Within PBEsol on HSE06 geometries, a complex of Hf-site Lu and O-site F in monoclinic HfO2 (charge +1, spin 1/2, on the O site with 3 Hf at a mean 2.08 Å, about C1 symmetry, nucleus: O with 3 Hf at 2.04 to 2.16 Å, 2.83 Å from the atom with the most spin) is found to have a ¹⁷O A_iso of -3.60 MHz, a ¹⁷O dipolar hyperfine coupling T (A∥ = a_iso + 2T) of -8.79 MHz, a ¹⁷O NQCC of -0.92 MHz and a spin-up minus spin-down electron count in the atom's Voronoi cell of 0.056 electrons.